Computed values

- Al* on Al/Rh-terminated RhAl(110), 1.01 nm² surface supercell: RPBE//rev-vdW-DF2 (remark: not checked against measurements) average formation energy per adsorbate at a coverage of 1.0 nm⁻², relative to bulk Al -0.37 eV, average formation energy per adsorbate at a coverage of 4.0 nm⁻², relative to bulk Al -0.30 eV, average formation energy per adsorbate at a coverage of 11.9 nm⁻², relative to bulk Al -0.32 eV, average formation energy per adsorbate at a coverage of 13.8 nm⁻², relative to bulk Al -0.30 eV, average formation energy per adsorbate at a coverage of 15.8 nm⁻², relative to bulk Al -0.28 eV
- the aqueous cleavage of the Si-Si bond of Si(OH)F-Si on an edge of a ten-atom cage cut from silicon and capped with H, as on a (100) face (a cluster model of silicon) by OH⁻, 3 further explicit waters, etchant at 1 mol/L, associative path: B3LYP-D4/C-PCM (remark: this method missed its lab check) Gibbs free energy increase at 25 °C between the two points that define the ωB97M-V barrier 67.4 kJ mol⁻¹
- NH2/NH-terminated amorphous Si3N4 (4.3 NH2/nm², 4.3 NH/nm²), reaction N-H* + HfCp2Me2 → N-Hf(C5H5)2Me* + CH4 (HfCp2Me2 = bis(cyclopentadienyl)dimethylhafnium) at a full inhibitor layer of acetic acid (bound by AcOH + NH2* → C2H3O2* + NH3; 4.3 per nm²), surface cell area 1.16 nm², p = 10 Pa: transition-state theory on r²SCAN+rVV10 (remark: not checked against measurements; from a constrained structure, not a true saddle; its edge-sharing tetrahedra may be unusually reactive; one patch of a glass that a learned potential made; the slab has a lower form; with estimated vibrations) kB T² d ln k/dT for the reaction from the adsorbed state at 250 °C 1.80 eV, base-10 logarithm of the Arrhenius A factor for reaction from the adsorbed precursor state in s⁻¹ at 250 °C 10.9, log10 of the surface reaction rate constant relative to the adsorbed state, k in s⁻¹, T = 250 °C -6.4, log10(k_rev/s⁻¹) at 250 °C 8.2, log10 of the fraction of impinging molecules that react at 250 °C -17.1
- intermediate formed when MoO2F2 undergoes gas-phase ligand exchange with AlH3 to yield MoH(O)2F and AlH2F, singlet state, old and new bonds both present: PBE0-D3(BJ)//ωB97X-D3(BJ) (remark: not checked against measurements) relative enthalpy at 298 K (vs. separated reactants) -126.0 kJ mol⁻¹
- hydroxylated (-111) face of monoclinic-phase HfO2 bearing 2.3 terminal and 2.3 bridging OH groups per square nanometer, C atom (bonded to 2 H, O and C; one of 4 alike) of intact adsorbed Si(OEt)4, θ = 0.76 nm⁻²: r²SCAN ΔSCF on r²SCAN+rVV10 geometries (remark: its lab check passed, but had no case like this) C 1s XPS peak position on a binding-energy scale zeroed at the adsorbate-free surface's vacuum level and calibrated with one measured line 291.33 eV
- B-O bond cleavage in B(OH)2-OSi(OH)3 (a borosilicate glass cluster model) by HF with H3O⁺ in aqueous solution, extra explicit H2O: 3, etchant: 1 mol/L, preassociated, mechanism: associative: ωB97M-V/SMD//B3LYP-D4 (remark: this method missed its lab check; the change with temperature is unreliable) Gibbs free energy barrier at 80 °C (largest rise from the reactants or any preceding minimum) 57.7 kJ mol⁻¹, lg(k/s⁻¹) per bond from Eyring theory at 80 °C and c(preassociated etchant) = 1 mol/L 4.3
- In2O3 in the amorphous phase, In atom (bonded to 5 O at 2.06 to 2.23 Å), sample 1, generated by quenching, no defect introduced: LAK on r²SCAN geometries (remark: such values missed their lab check, which had only other elements; a learned potential made the glass) indium-115 quadrupolar coupling C_Q 196 MHz
- normal-density amorphous SiO2 generated by bond switching, one N2 molecule: r²SCAN+rVV10 (remark: this method missed its lab check on average over such films; the glass is a bond-switching model; in some cells the top is approximate, as no saddle converged) energy barrier for permeation from the gas phase to the highest saddle point on the most favourable path through the glass, median across 5 simulation cells 0.72 eV, ZPE-corrected permeation barrier (highest point on the lowest-barrier path through the glass, relative to the free gas, median of 5 cells) 0.78 eV, overall diffusion barrier along the optimal minimum-energy path (MEP) through the glass, referenced to the lowest-energy site (5-cell median) 0.99 eV, activation energy for diffusion with ZPE correction (peak of the most favourable route through the glass, measured from the lowest-energy site, median across 5 cells) 1.01 eV